Computed values

KSrLaTe7 (space group Cmcm) by r2SCAN, from the optical spectrum → plasma energy of the free electrons 6.37 eV
Cu9Al3Si (space group P-43m) by r2SCAN, from the optical spectrum → plasma energy of the free electrons 3.94 eV
Hg2Ga3 (space group I-43d) by r2SCAN, from the optical spectrum → plasma energy of the free electrons 4.26 eV
Ni2Rh2Ir (space group C2/m) by r2SCAN+rVV10, from the optical spectrum → plasma energy of the free electrons 5.43 eV
Si12C13P (space group I-4) by r2SCAN, from the optical spectrum → plasma energy of the free electrons 3.33 eV
K3BaSi8 (space group P6/mmm) by r2SCAN, from the optical spectrum → plasma energy of the free electrons 4.33 eV
Sr2LaSi5 (space group Cmcm) by r2SCAN+rVV10, from the optical spectrum → plasma energy of the free electrons 3.39 eV
Y15Bi4Mg5AsSe15 (space group R-3m) by r2SCAN+rVV10, from the optical spectrum → plasma energy of the free electrons 3.19 eV
YScTe2 (space group R-3m) by r2SCAN, from the optical spectrum → plasma energy of the free electrons 4.98 eV
ZnSc8Ti9N18 (space group C2/m) by r2SCAN, from the optical spectrum → plasma energy of the free electrons 4.08 eV
LiCaAg2SnBi (space group P-4m2) by r2SCAN, from the optical spectrum → plasma energy of the free electrons 4.09 eV
Sc6CrS8 (space group I4/mmm) by r2SCAN, from the optical spectrum → plasma energy of the free electrons 4.46 eV
LaY3NiTe4 (space group R3m) by r2SCAN, from the optical spectrum → plasma energy of the free electrons 4.79 eV
Re6OsIr (space group P-6m2), wavelength: 633, thickness: 10 by r2SCAN, from the optical spectrum → plasma energy of the free electrons 6.19 eV
Pd2Pb5Te2 (space group R-3m) by r2SCAN, from the optical spectrum → plasma energy of the free electrons 4.28 eV
Li2Au2SnSb (space group P-4m2), wavelength: 633, thickness: 10 by PBEsol, from the optical spectrum → plasma energy of the free electrons 5.69 eV